Mg2SiGeO6 (space group C2/m) was studied in LAK (remark: doubtful: it includes the strain energy of another functional's geometry), where its ΔH_mix relative to MgSiO₃ (Cmcm) and MgGeO₃ (Cmcm) equals 10.20 meV atom⁻¹.